DFT results

Task: estimate the PET-OMat-S (machine-learned potential) result for tetragonal SnPbSSe (space group P4/mmm).
Answer: ΔE_f -0.48 eV atom⁻¹

Task: estimate the PET-OMat-S (machine-learned potential) result for rhombohedral MoW₅TiTa (space group R3m).
Answer: ΔE_f -0.07 eV atom⁻¹